Computed values

TaSSe, Br-on-S substitution in a sheet, 1 in 12 by r²SCAN -> calculated gap between filled and empty levels 0.000 eV
BaCu2Se2 (Pnma), (001) surface, 16.0 Å film by HSE12s (remark: doubtful: it includes the strain energy of another functional's geometry) -> surface energy 0.68 J/m2
Pd3AuP8 (R-3) by vdW-DF-C09 -> density of states within about 0.4 eV of the Fermi level 0.352 states/eV per atom
ordered In0.2Ga0.4Al0.4P (010) (No. 8), 5.9 Å film by GGA-PBEsol -> electron affinity 5.05 eV
Mo2Y2Ge2C, slab cut parallel to the (100) plane, about 9 Å thick (on the ordered crystal's own axes), with W for the outermost Mo by HSE -> calculated band gap 0.00 eV
Ag2Co2Ru5Nb3 (No. 6), neutral Nb on the Co site (next to 1 Co, 4 Nb and 7 Ru), 24-atom cell by PBEsol+DMFT -> largest lasting moment of a d shell in the paramagnet 0.416 μB, largest instantaneous moment of a d shell 1.730 μB
Al2GaPSb2 (No. 156), Ge-on-P substitution (next to 3 Al and 1 Ga), 1 in 6 by HSE -> calculated widest gap near the Fermi level 0.853 eV, calculated gap between filled and empty levels 0.000 eV
Sn2Pt4LaCa (No. 187), Cd-on-Sn substitution, 1 in 8 by GGA-PBEsol -> substitution energy 0.71 eV